DFT results

Within HSE06, TaIr [Pnma] (on the lattice of TaCo) is found to have a computed band gap of 0.00 eV.

TiSe2 [R-3m] was studied in RPA@r²SCAN, where its formation energy equals -1.19 eV/atom.

Within PET-OMat-S (machine-learned potential), Mo2FePt9 [P4/mmm] is found to have a shear modulus (Hill average) of 89.08 GPa, a Young's modulus (Hill average) of 236.3 GPa, an elastic constant C11 of 314.6 GPa, an elastic constant C12 of 185.5 GPa, an elastic constant C13 of 185.8 GPa and an elastic constant C33 of 301.0 GPa.

BiNiNb2 [P2_1/m, no. 11] (under biaxial strain of +0.5% in the (010) plane) was studied in HSEsol+SOC, where its volume equals 17.6 Å³/atom.

Within LDA, Ta2ReS2Se4 [P3m1] (remark: doubtful: it includes the strain energy of another functional's geometry) is found to have a formation energy of -0.68 eV/atom.

Within PBEsol+SOC, Co3Rh [P-6m2, no. 187] is found to have a density of states within about 0.2 eV of the Fermi level of 1.112 states/eV per atom, a largest spin moment on one atom of 1.735 μB and a largest orbital moment on one atom, in size of 0.086 μB.

CdBeSeTe [R3m] was studied in r²SCAN+rVV10, where its computed smallest direct gap equals 0.894 eV.

Within LDA, PdNi2Ti [P4/mmm, no. 123] (remark: doubtful: it includes the strain energy of another functional's geometry) is found to have a formation energy of -0.53 eV/atom.

Within LDA, MgHgZn2Te4 [Aem2] is found to have a hole mass (harmonic mean over directions) of 0.164 m_e.

Within PET-OMAD-S (machine-learned potential), ordered Mg0.25Hg0.75Se [Pc, no. 7] (+2% axial strain in the [001] direction) is found to have an energy relative to the unstrained cell of 1.327 meV/atom and a uniaxial stress, positive in tension of 0.775 GPa.

Within HSE06, Ac2SeTeBr2 [P-3m1, no. 164] is found to have a volume of 31.5 Å³/atom.

SiO2 (silicon dioxide) [P1, no. 1] (uniaxially strained by +2% along [100], zero transverse strain) was studied in HSE06+BSE, where its binding energy of the lowest direct exciton equals 1.650 eV and its refractive index at 589 nm with excitons equals 1.491. Experiment gives unstrained SiO2 (quartz, P3121) a refractive index of 1.54 (at 633 nm). Experiment gives unstrained SiO2 (α-quartz, P3121) an exciton binding energy of 0.6 eV (single crystal, approximate, absorption edge minus first exciton peak).

Within PBEsol, GaCu3Ti2 [Cmmm, no. 65] is found to have a bulk modulus of 136 GPa.

TiSc4AsTe2 [P2/m, no. 10] was studied in r2SCAN (remark: not the ground state), where its density equals 4.814 g/cm³, its mean distance to the nearest neighbour equals 2.793 Å, its lattice constant a equals 6.681 Å, its lattice constant b equals 3.858 Å, its lattice constant c equals 7.783 Å and its β of the conventional cell equals 106.4 °.

Hf2NbMo3 [R-3m] (+1% biaxial strain in the (0001) plane) was studied in PET-MAD-S 1.6 (machine-learned potential), where its energy relative to the unstrained cell equals 3.652 meV/atom and its mean in-plane stress, positive in tension equals 3.108 GPa.

Within r²SCAN+D3(BJ), AsS [Fm-3m] is found to have a density of 4.813 g/cm³, a mean distance to the nearest neighbour of 2.643 Å, a lattice constant a of 5.285 Å and a shortest distance from As to another atom of 2.643 Å. In experiments on AsS (realgar, P21/c), the density is 3.56 g/cm³ (298 K).